Computed values

BaRuFeO₆ (barium ruthenium iron oxide) (P312) / DFT (r2SCAN) / largest atomic spin magnetic moment: 2.497 μ_B
Sc₃NiCu₂ intermetallic (Cmmm), pressurized to 2 GPa / DFT-PBEsol / average volume per atom: 15.8 A^3/atom
TiHfPtSe₆ (titanium hafnium platinum selenide) (P312) / r2SCAN+rVV10 (remark: without LO-TO splitting) / highest-frequency Γ mode without LO–TO splitting: 252 1/cm
Bi₂P₂Te₄I₃Br (Cm) / r2SCAN+D3(BJ) / calculated VBM–CBM gap: 0.74 eV
KHg2BSe2S2 (Pmn21) / HLE17 (remark: doubtful: the gap is so narrow that the bands may be crossed or inverted) / calculated lowest direct bandgap: 0.620 eV
Ti₃WIr₂ intermetallic (P4/mmm) / hybrid DFT (HSE06) (remark: doubtful: it includes the strain energy of another functional's geometry) / E_form: -0.74 eV atom⁻¹
Cu₆Ge₂S (P-62m), in the Pd₆Ge₂S lattice / DFT (r2SCAN) / average distance from the Cu site to its first coordination shell: 2.833 Å
B₆Si (R-3m) / DFT (r2SCAN) / lowest ω_opt(Γ) (< 0 if imaginary): 212.3 1/cm
Cd₅SnS₂Te₄ (Cm), in the SnGe₅S₂Te₄ lattice / DFT-PBEsol / density of states N(E) averaged over approximately EF ± 0.4 eV: 0.220 states/eV per atom
LaScNb₂O₈ (lanthanum scandium niobium oxide) (I-4) / GW (G0W0@r2SCAN) / calculated VBM–CBM gap: 5.36 eV
ScCu₂GaO₄ (scandium copper gallium oxide) (P-3m1), pressurized to 4 GPa / MS2 / calculated VBM–CBM gap: 1.13 eV
Ga2AsSb (R-3m), on the lattice of Al2AsSb / hybrid DFT (HSE06) / calculated VBM–CBM gap: 0.00 eV [measured: unstrained GaAs0.5Sb0.5 (alloy, F-43m): band gap = 0.81 eV]